Calculated properties

amorphous Ga-Zn oxide (Ga:Zn = 1:1), Ga atom (bonded to 4 O; to 5 O without the defect; 1.95 Å from the defect) at an O vacancy (charge +2; the missing O was bonded to 2 Ga and 1 Zn; nearest metals Ga at 1.9 Å, Zn at 2.0 Å, Ga at 2.7 Å, Ga at 3.3 Å and Zn at 3.4 Å) | r²SCAN (remark: such values missed their lab check; a learned potential made the glass) | ⁷¹Ga NMR quadrupolar coupling parameter C_Q -21.9 MHz | quadrupole asymmetry parameter η 0.70
amorphous 1:4:1 indium-gallium-zinc oxide, Ga atom (bonded to 4 O at 1.81 to 1.89 Å) (the 3rd highest in coupling of 4 such), no defects, quench #3 | HSE06 on r2SCAN geometries (remark: such values missed their lab check; a learned potential made the glass) | ⁷¹Ga NMR quadrupolar coupling parameter C_Q 14.0 MHz
amorphous In-Ga oxide (In:Ga = 1:2), Ga atom (bonded to 5 O at 1.91 to 2.03 Å), defect-free, quenched sample 4 | HSE06 on r2SCAN geometries (remark: such values missed their lab check; a learned potential made the glass) | ⁷¹Ga NMR quadrupolar coupling parameter C_Q -14.0 MHz
amorphous gallium-zinc oxide (5:1 Ga:Zn), Ga atom (neighbours O at 1.80, 1.86 and 1.94 Å; H at 1.55 Å; nearest metal Ga at 2.84 Å; 1.55 Å from the defect) at interstitial H (charge -1; as H on metal; nearest metals Ga at 1.5 Å, Zn at 2.1 Å, Ga at 2.5 Å, Ga at 2.8 Å and Ga at 2.9 Å) | r²SCAN (remark: such values missed their lab check; a learned potential made the glass; usually not the lowest form at this charge) | ⁷¹Ga NMR quadrupolar coupling parameter C_Q 26.3 MHz | quadrupole asymmetry parameter η 0.37
amorphous indium-gallium oxide (1:5 In:Ga), Ga atom (bonded to 4 O; 1.38 Å from the defect) at an O vacancy (charge +2; the missing O was bonded to 3 Ga; nearest metals Ga at 1.4 Å, Ga at 2.2 Å, Ga at 2.4 Å, Ga at 3.4 Å and Ga at 3.5 Å) | HSE06 on r2SCAN geometries (remark: such values missed their lab check; a learned potential made the glass; the structure isn't a minimum in HSE06; includes a lasting rearrangement of the glass) | ⁷¹Ga NMR quadrupolar coupling parameter C_Q -15.0 MHz
amorphous gallium-zinc oxide (2:1 Ga:Zn), Ga atom (with a share of the trapped electrons; neighbours O at 1.87, 1.90 and 1.93 Å; nearest metal Ga at 2.46 Å; 3.48 Å from the defect) at an O vacancy holding one H (charge -1; as H on metal; the missing O was bonded to 2 Ga and 1 Zn; nearest metals Ga at 1.6 Å, Zn at 1.8 Å, Ga at 3.1 Å, Zn at 3.4 Å and Ga at 3.5 Å) | r²SCAN (remark: such values missed their lab check; a learned potential made the glass; metals trap two of the electrons) | ⁷¹Ga NMR quadrupolar coupling parameter C_Q -24.5 MHz | quadrupole asymmetry parameter η 0.76
amorphous 2:3:1 indium-gallium-zinc oxide, Ga atom (bonded to 5 O at 1.89 to 2.07 Å), no defects, quench #7 | r²SCAN (remark: such values missed their lab check; a learned potential made the glass) | ⁷¹Ga NMR quadrupolar coupling parameter C_Q -20.5 MHz | quadrupole asymmetry parameter η 0.60
amorphous Ga2O3, Ga atom (bonded to 4 O; to 5 O without the defect; 3.61 Å from the defect) at an O vacancy with one H 2.5 Å away (charge -1; as H on metal; the missing O was bonded to 3 Ga; the metals nearest to the vacant site are Ga at 1.1 Å, Ga at 1.6 Å, Ga at 2.5 Å, Ga at 3.1 Å and Ga at 3.4 Å) | HSE06 on r2SCAN geometries (remark: such values missed their lab check; a learned potential made the glass; metals trap two of the electrons) | ⁷¹Ga NMR quadrupolar coupling parameter C_Q 11.5 MHz